DFT (PBEsol) run on Sr2MgIn2 [P4/mbm, No. 127], (100)-oriented surface, film thickness 7.9 Å finished: surface energy γ = 0.66 J/m2
MACE-MPA-0 (machine-learned potential) run on Y5HfP6 [C2/m, No. 12], (010)-oriented surface, film thickness 5.9 Å finished: surface energy γ = 1.45 J/m2
HSE06 hybrid DFT run on WMo4Si3 [I4/mcm, No. 140], (101)-oriented surface, film thickness 6.6 Å (remark: doubtful: it includes the strain energy of another functional's geometry) finished: surface energy γ = 2.56 J/m2
SOGGA run on Ba2AuSe [Pmmn], (010) surface, 13.1 Å film (remark: doubtful: it includes the strain energy of another functional's geometry) finished: surface energy γ = 0.37 J/m2